Computed values

Pca2_1 HfO₂ (011) slab in vacuum (8 cation layers), polar axis along c, 1 HCl adsorbed on each surface per 37 Å² cell / LDA on r2SCAN+rVV10 geometries (remark: not checked against measurements; includes the effect of the field from its faces' net charge; it may have no barrier to the lower form; only metastable) / excess energy per surface area (mean of both faces, relative to the crystal and free HCl at 0 K) 0.890 J/m² / energy relative to the bulk monoclinic (P21/c) phase and free HCl at 0 K 306.5 meV per cation